V3Co [Pm-3n], Nb substituting for V, 1 in 24 / SevenNet-0 (machine-learned potential) / ΔE_sub: 0.6 eV
NbPd2Al [P4/mmm], point defect Si_Al, 1 in 8 / DFT-HSE06 (remark: doubtful: the average over energy may be far from the value at the Fermi level itself, and can even change the other way) / density of states N(E) averaged over approximately EF ± 0.4 eV: 0.497 states/eV per atom